DFT results

Within DFT-HSE06, a near-interfacial H_i defect in the SiO2-on-4H-SiC(1-100) structure (z = 5.6 Å into a-SiO2 (z = 0 at interface 2), nearest bonded atoms 1 O at q = +1 and 1 O at q = -1) (remark: one site in one model; one charge is only metastable; includes a wider rearrangement of the stack; its rebonding leaves an atom further out short of a bond; involves a charge that breaks a bond of the interface's own; the H stays a proton, with its electrons on the stack's own atoms; not converged with the cell's size; its depth differs with its charge; this method missed its lab check) is found to have a position of the 0/-1 charge transition level relative to the valence-band maximum of 4H-SiC of -0.34 eV, a (0/-1) level below EC of 4H-SiC of 3.47 eV, a thermodynamic transition level ε(0/-1) relative to the valence band maximum of amorphous SiO2 of 2.01 eV and an EC − Et (0/-1, a-SiO2) of 5.46 eV.